Calculated properties

1. titanium molybdenum silicide (TiMoSi2) (P21/m), (010) slab, 9.9 Å film: optB88-vdW work function Φ 4.48 eV
2. titanium silicide (TiSi) (Cmmm), (010) slab, 8.4 Å film: WC work function Φ 3.62 eV
3. zirconium titanium silicide (ZrTiSi2) (Pmn21), (100) slab, 3.7 Å film: DFT-LDA work function Φ 4.26 eV
4. Hf2TaNbC4 (P4/mmm), (110) surface, 9.1 Å film: RPBE work function Φ 3.11 eV
5. lanthanum iridium arsenide (LaIr2As2) (P4/nmm), (110) slab, 8.7 Å film: GGA-PBE work function Φ 3.96 eV
6. nickel silicide (NiSi), (001) surface slab, about 11 Å thick, with Co for the outermost Ni: GGA-PBEsol work function Φ 4.54 eV
7. TaInS2 (P-6m2), (11-20) surface, 8.2 Å film: GGA-PBEsol work function Φ 4.16 eV
8. (110) HfTiGe2Si2 surface (F222), 8.6 Å film: GGA-PBEsol work function Φ 4.16 eV
9. (110) B2 TiZn surface, 13.2 Å film: SCAN work function Φ 4.73 eV
10. zirconium nitride (ZrN) (P63/mmc), (10-10) slab, 8.3 Å film: GGA-PBEsol work function Φ 4.00 eV; vs measured: ZrN (Fm-3m): work function = 3.9 eV
11. (010) Sr4In2PN surface (Amm2), 9.8 Å film: GGA-PBE work function Φ 3.18 eV
12. GeC, neutral C vacancy in a sheet, 32-atom cell: GGA-PBE work function Φ 4.05 eV
13. (100) D022 ZrAl3 surface, 5.9 Å film: DFT-LDA work function Φ 4.35 eV; vs measured: ZrAl3 (phase not stated): work function = 3.31 eV (1400 K, approximate)
14. ScBiSb2Se6, substitutional cadmium on the scandium site (Cd_Sc) in a sheet, 1 in 4: GGA-PBEsol (remark: doubtful) work function Φ 5.84 eV
15. molybdenum iron phosphide (MoFeP) (Pnma), (010) slab, 5.5 Å film: optB88-vdW (remark: doubtful) work function Φ 4.49 eV
16. (100) intermetallic Mo3Ag2 surface (C2/m), 13.6 Å film: r2SCAN+SOC work function Φ 4.01 eV